A neutral hydrogen monovacancy (V_H) in ZnCaPH (R-3m, No. 166) (32-atom simulation cell) was studied in HSE06, where its theoretical E_LUMO − E_HOMO equals 0.574 eV, its total magnetic moment per cell equals 1 μ_B and its largest atomic spin magnetic moment equals 0.109 μ_B. Within r²SCAN+rVV10, Co12NbTaTi2 (P4/mmm, No. 123) is found to have a N(E) within ~0.4 eV of E_F of 0.979 states/eV per atom. Cadmium on the gold site (Cd_Au) (site 5 of 6) in Ag2Au10La (P-1, No. 2) (1-in-20 replacement) was studied in HSE06, where its N(E) within ~0.4 eV of E_F equals 0.271 states/eV per atom. SnCo2Zr2 (Cmmm, No. 65) was studied in LDA (remark: doubtful: it includes the strain energy of another functional's geometry), where its enthalpy of formation equals -0.51 eV/atom. The (100) surface of PtSiS (Pca21) (8.6 Å film) was studied in PBEsol, where its surface energy equals 1.39 J/m^2. Nitrogen on the oxygen site (N_O) (site 1 of 4) in ZnMg7O8 (Pmmm, No. 47) (1-in-16 replacement) was studied in WC (remark: doubtful), where its theoretical largest gap near E_F equals 2.815 eV and its theoretical E_LUMO − E_HOMO equals 0.000 eV. Within PBEsol, the (10-11) surface of Ru5Ni2 (R-3m) (11.4 Å film) is found to have a surface energy of 2.85 J/m^2. Within PBEsol, strontium on the calcium site (Sr_Ca) in Au2Mg4Ca (P4_2/mnm, No. 136) (1-in-4 replacement) is found to have a N(E) within ~0.4 eV of E_F of 0.413 states/eV per atom. Within HSE06, Ga2Al3P5 (R3m) is found to have an atomic volume of 20.4 Å³/atom. Within TASK, a neutral sulfur monovacancy (V_S) (site 3 of 3) in GaCoLa3S7 (P6_3, No. 173) (24-atom simulation cell) is found to have a total magnetic moment per cell of 6 μ_B and a largest atomic spin magnetic moment of 2.527 μ_B. Within HSE06+D3(BJ), a free-standing 2D crystal of InYSe3 (P3m1, No. 156) (1 monolayer) (remark: doubtful) is found to have a conduction band minimum below the vacuum level of 6.27 eV. Al4Ag3Ni5Ti4 (P-43m, No. 215) was studied in LDA, where its N(E) within ~0.4 eV of E_F equals 0.628 states/eV per atom. the MoV2Si(110) surface (Ama2, No. 40) (7.7 Å slab) was studied in r2SCAN, where its N(E) within ~0.2 eV of E_F equals 0.858 states/eV per atom. Within TPSS, platinum on the silver site (Pt_Ag) in monoclinic disilver carbonate (1-in-12 replacement) (remark: doubtful: it includes the strain energy of another functional's geometry) is found to have a substitution energy of 1.28 eV. Within PBEsol, CoPd2PtNi8B4 (Cm) is found to have an atomic volume of 9.9 Å³/atom. Within r²SCAN+D3(BJ), a free-standing 2D crystal of Zr3HfSe8 (R-3m, No. 166) (N = 3 layers) is found to have a hole effective mass (harmonic mean over directions) of 0.201 m₀.